compound; system; method; remark; stable charge across the gap of Si [e]
a Si dangling bond (backed by two Si and one O) with added H near the interface of Al-doped HfO2/SiO2 on Si(001); 0.6 Å into the Si from interface 1, the upper (001) face of Si against SiO2; HSE06; "one site in one model; shallow levels aren't counted; a lower structure may be missing"; 0.00
Si on Hf's site near the interface of Hf0.5Zr0.5O2/SiO2 on Si(001); 0.7 Å into the amorphous Hf0.5Zr0.5O2 from interface 2, the first interface of SiO2 with Hf0.5Zr0.5O2, at a site bonded to 6 O; HSE06; "one site in one model; shallow levels aren't counted"; 0.00
regular Si-Si bond with added H and Cl near the interface of nitrided SiO2 on Si(001); 1.2 Å into the Si from interface 1; r²SCAN; "one site in one model; shallow levels aren't counted"; 0.00
V_O near the HfO2/Si(001) interface; 2.7 Å into the amorphous HfO2 from interface 1, the upper (001) face of Si against HfO2; r²SCAN; "one site in one model; shallow levels aren't counted; a nearby site is lower; a lower state of another sort isn't counted; a lower structure may be missing"; 2
Si-site B complexed with H in the vicinity of the Si(001)–Si4O5N2 interface; 7.7 Å into the Si from interface 1; HSE06; "one site in one model; shallow levels aren't counted"; 0.00